the transition state for diffusion of P into the Ni/Si-terminated NiSi(111) surface, axes b < a < c, 1.3 P atoms/nm², between its most stable site up to 2.15 Å deep and that 2.15 to 4.3 Å deep | rev-vdW-DF2 (remark: the saddle leads to a state with a displaced host atom) | P vibrational frequency (lower of two transverse modes, frozen lattice) 333 cm-1 | higher of the two P vibrational frequencies perpendicular to the path (host atoms fixed) 366 cm-1
monoclinic HfO2, Ca_Hf–Ti_Hf center, charge -1, spin 1/2, about C1 symmetry, nucleus: Hf with 7 O at 2.02 to 2.28 Å, 2.15 Å from the atom with the most spin | hybrid DFT (HSE06) (remark: this charge is never the stable one) | site spin magnetisation (Voronoi-cell integration) -0.002 electrons | atomic d spin population ρd (PAW sphere) -0.002 electrons
m-ZrO2, N_O–Nb_Zr center, charge +1, spin 1/2, on the O site with 3 Zr at a mean 2.09 Å, about C1 symmetry, nucleus: Nb with 6 O at 1.91 to 2.23 Å and 1 N at 2.02 Å, part of the defect, 2.02 Å from the atom with the most spin | r²SCAN on HSE06 geometries (remark: transition-metal guests' couplings missed their lab check; this charge is never the stable one; in a test radical the isotropic part was over 25% off the all-electron value) | ⁹³Nb isotropic hyperfine coupling constant -50.3 MHz | anisotropic hyperfine constant b of ⁹³Nb (A∥ = a + 2b) -2.72 MHz
polar orthorhombic (Pca21) HfO2 with Y on 3.12% of the cation sites and F on 1.56% of the anion sites, stress-free, one quasi-random Hf31YO63F cell | r²SCAN+rVV10 | volumetric mass density 10.359 g/cc | effective frequency of the polar lattice vibrations 309 cm-1
process H2O + Si(OH)3(SiF3) → SiH(OH)3 + SiF3(OH) in the aqueous phase, undissociated molecules at 1 mol/L in pure water, no explicit solvent | ωB97M-V/SMD//B3LYP-D4 (remark: checked against only a few measurements) | free energy of reaction ΔGr (T = 25 °C) -135.2 kJ mol⁻¹ | reaction energy (electronic, no ZPE or thermal corrections) -116.9 kJ mol⁻¹
reaction Si2Cl6* → 2 SiCl3* on Co/Si-terminated CoSi(100) precovered with 1.3 iPr-amd per nm², 1.56 nm² cell, iPr-amd: N,N'-diisopropylacetamidinate | harmonic transition-state theory on rev-vdW-DF2 (remark: this method missed its lab check on clean surfaces' barriers; only an estimate, as no saddle converged; may be too fast, as any rise to the separated fragments isn't counted) | base-10 logarithm of the forward reaction rate constant in s⁻¹ at 200 °C 7.8 | base-10 logarithm of the forward reaction rate constant in s⁻¹ at 300 °C 8.6 | base-10 logarithm of the forward reaction rate constant in s⁻¹ at 400 °C 9.2 | log10 of the reactive uptake coefficient at 300 °C, excluding site blocking by the layer 0.0
wurtzite BeO, interstitial N (N_i) diffusion, path: the lowest for long-range travel, charge -1 | DFT (PBEsol) (remark: not checked against measurements) | minimum eigenvalue of ΔPij = Pij(saddle) − ⟨Pij(ground state)⟩, averaged over orientations, P being the elastic dipole tensor (positive for expansion) -8.1 eV | middle eigenvalue of ΔP = P_saddle − ⟨P_ground state⟩, with ⟨ ⟩ the average over orientations (positive for lattice expansion) -5.4 eV | ΔP_max, largest principal elastic dipole of the transition state after subtracting the orientation-averaged ground-state dipole (positive for dilatation of the crystal) 13.8 eV
amorphous indium zinc oxide with an atomic In:Zn ratio of 2:1, O atom (bonded to 3 In and 1 Zn; 2.95 Å from the defect) at an O vacancy (charge 0; the missing O was bonded to 3 In and 1 Zn; nearest metals In at 1.6 Å, In at 2.1 Å, In at 2.4 Å, Zn at 2.7 Å and In at 3.7 Å) | DFT (r2SCAN) (remark: not checked against measurements; a learned potential made the glass; it may ionize in a larger cell; with the core hole its sign may differ) | initial-state contribution to the O 1s binding energy shift from the average over O atoms in the defect-free film 0.39 eV | initial-state O 1s core-level shift (CLS) from the same atom's binding energy in the pristine structure 0.24 eV
exchange reaction AlHF2(g) + SiH4(g) → AlH2F(g) + SiH3F(g) | r²SCAN-D4//ωB97X-D3(BJ) (remark: not checked against measurements) | ΔrH(298 K) 64.7 kJ mol⁻¹
interstitial H near the interface of Si2N2O on Si(001), 8.4 Å into the Si from interface 1, bonded to 2 Si at charge +1, bonded to 1 Si at charge -1 | DFT (r2SCAN) (remark: one site in one model; shallow levels aren't counted) | q(EF = E_VBM), Si 1 e | q at EF = E_CBM of Si -1 e
TaO(OH)2–OTaO(OH)2 + H2O (aqueous Ta–O cleavage assisted by NH3, Ta2O5 cluster model), 3 further explicit waters, etchant at 1 mol/L, hydrolysis | LC-ωPBE-D3(BJ)/SMD//B3LYP-D4 (remark: this method missed its lab check; rough, as its top isn't a saddle; the metal has fewer neighbors than in many solids, so may react far more easily than its film; the metal may hold too few waters; ωB97M-V's barriers on metals are below measured ones; forms with a further bridge, which can be much lower, were left out) | ΔG‡(25 °C, largest rise from reactants or any earlier minimum) 65.2 kJ mol⁻¹ | log10 of the pseudo-first-order Eyring rate constant per bond in s⁻¹ at 25 °C and 1 mol/L etchant 1.4
bixbyite In2O3 in Ia-3, Ir_In, on the In site with 6 O neighbours at a mean 2.18 Å, net spin 2 μB at charge +2 and 1 μB at charge +1 | HSE06 + one-dimensional multiphonon theory (remark: the host also self-traps holes; from an extrapolated curve; the repulsion is overstated; depends on where the coupling is taken; such values missed their lab check badly, and real capture can be far faster) | σp(T = 300 K) for direct multiphonon capture of a hole at a defect of charge +1 3e-21 cm² | σp(T = 150 K) for direct multiphonon capture of a hole at a defect of charge +1 4.4e-23 cm² | σp(T = 450 K) for direct multiphonon capture of a hole at a defect of charge +1 2.6e-20 cm² | nonradiative hole capture coefficient at 300 K, direct multiphonon emission, for a centre initially in charge state +1 1.5e-14 cm³/s | thermal activation energy of σp near 300 K, hole capture by the defect in charge state +1 0.15 eV
aqueous conversion of [Ga(C3H4N2)2(OH)(H2O)3]²⁺ (octahedral, singlet, ligand bound by 2 ring N, protonated at ring N ×2) to [Ga(C3H4N2)2(OH)(H2O)2]²⁺ (trigonal bipyramidal, singlet, ligand bound by 2 ring N, protonated at ring N ×2), balanced by liquid water; ligand, in any protonation state: pyrazole | ωB97M-V/SMD//B3LYP-D4 with no outer waters (remark: not checked against measurements) | ΔG°(25 °C) 13.0 kJ mol⁻¹
reaction Si2H6* → SiH3SiH2* + H* on Si-terminated MnP-type RhSi(011) (axes b < a < c) precovered with 4.4 PF3 per nm², 1.58 nm² cell | RPBE//rev-vdW-DF2 (remark: the clean surface was searched harder than the layer; it binds differently on the clean surface) | transition-state destabilization relative to the clean surface, both energies referenced to the gas (positive = less stable) 0.88 eV
wurtzite GaN in P6_3mc, Al_Ga–Be_Ga center, charge 0, spin 1/2, about Cs symmetry, nucleus: Be with 3 N at 1.71 Å, part of the defect, 2.68 Å from the atom with the most spin | r²SCAN on HSE06 geometries | ⁹Be Fermi contact parameter 1.44 MHz | ⁹Be anisotropic hyperfine parameter b (A∥ = a + 2b) -0.45 MHz | quadrupole interaction constant eQV_zz/h for ⁹Be 2.01 MHz | site spin magnetisation (Voronoi-cell integration) 0.002 electrons
borophosphosilicate glass (Si28B6P4O75, B:P:Si = 3:2:14), reaction P=O + HCl → P(Cl)-OH of one molecule with one P=O bond, at one 1.45 Å bond picked as typical, with the attacked P bonded to O at 1.45, O at 1.56, O at 1.56 and O at 1.58 Å, and the double bond's O to 1 P, at the transition state | r²SCAN+rVV10 (remark: the glass is a bond-switching model) | d(P_attacked–O_double bond) 1.56 Å | P···Cl separation of the attacked centre and the guest molecule's Cl 2.30 Å | Cl–H distance (Cl from the molecule, H the transferred atom) 3.23 Å | d(O–H) between the double bond's O and the transferred H 0.99 Å
rhombohedral LaAlO3, Fe_Al, in its lowest form at each charge | DFT (r2SCAN) (remark: rough, as the host's stress is far from linear; the supercell may bias an open shell's anisotropy; not checked against measurements) | P_min (q = 0), lowest principal value of the elastic dipole tensor Pij (P > 0 for expansion) 7.4 eV | P2 (q = 0), elastic dipole tensor eigenvalue with P1 ≤ P2 ≤ P3 (positive for expansion) 8.8 eV | P1 in the 0 charge state (elastic dipole principal values ordered P1 ≥ P2 ≥ P3, positive for dilatation of the crystal) 8.8 eV
Si(110) slab with H atoms on the remaining surface sites, band of the Ge-C stretch of CH3 bonded to Ge (one mode per cell) at the reacting site before the step CH3* + H* → CH4(g) (at two bonded surface atoms (Ge-CH3 and Ge-H)), 1.3 nm² cell | DFT (PBEsol) (remark: not checked against measurements; rough, from few k-points) | infrared intensity per cell, sum of the two in-plane polarizations 88 km/mol
uncovered (111) face of copper, C atom (bonded to 3 H and C; one of 6 alike) of intact adsorbed Mo(NtBu)2(NMe2)2, coverage 0.67 per nm² | PBEsol ΔSCF on r²SCAN+rVV10 geometries (remark: not checked against measurements; the hole is probably overscreened in this small cell; a charge-transfer final state, so the main line may lie higher) | core-level C 1s binding-energy shift (relative to C bonded to 3 H and C in gaseous Mo(NtBu)2(NMe2)2, after adding the adsorbate-free surface's work function) 0.20 eV
one H sitting in an O vacancy of amorphous In-Sn oxide having In:Sn = 1:1 | DD-PBE0 (remark: a learned potential made the glass; not checked against measurements) | reaction energy per H for filling the vacancy with H from H2(g), standard deviation over sites (q = 0 empty, q = +1 filled, EF at CBM) 0.35 eV | reaction energy per H for filling the vacancy with H from H2(g), standard deviation over sites (q = +2 empty, q = +1 filled, EF at CBM) 0.37 eV
amorphous In-Zn oxide (In:Zn = 1:3), O atom (bonded to 4 Zn; 3.72 Å from the defect) at interstitial H (charge +1; as a hydroxyl; nearest metals Zn at 2.3 Å, Zn at 2.4 Å, Zn at 2.5 Å, Zn at 2.8 Å and In at 3.3 Å) | DFT (r2SCAN) (remark: such values missed their lab check; a learned potential made the glass; includes a lasting rearrangement of the glass) | C_Q (e²qQ/h) of ¹⁷O -1.46 MHz | EFG tensor asymmetry 0.74
reaction Ti(N(CH3)2)3(Cp)* → Ti(N(CH3)2)2(Cp)* + N(CH3)2* on Si/Ti-terminated C54-TiSi2(131) (axes a < b < c) | harmonic transition-state theory on RPBE//rev-vdW-DF2 | log10(k_rev/s⁻¹) at 300 °C, per site at unit coverages -10.5 | log10 of the probability of reaction per surface impingement from the gas at 300 °C -16.7
precursor complex for gas-phase protolysis, RuOF4 + (CH3)3CNH2 → RuO((CH3)3CNH)F3 + HF, singlet | ωB97X-D3(BJ) | relative entropy at 298 K and 1 bar (vs. separated reactants) -177.4 J/(mol K) | Hirshfeld charge of the first reactant fragment -0.32 e
amorphous gallium zinc oxide with an atomic Ga:Zn ratio of 5:1, 102 O atoms, defect-free, quenched sample 8 | DFT (r2SCAN) (remark: not checked against measurements; a learned potential made the glass) | initial-state O 1s XPS shift (std. dev. over atoms) 0.33 eV | lowest initial-state O 1s BE shift relative to the site average -0.73 eV | maximum initial-state O 1s binding-energy shift relative to the mean over these atoms 0.90 eV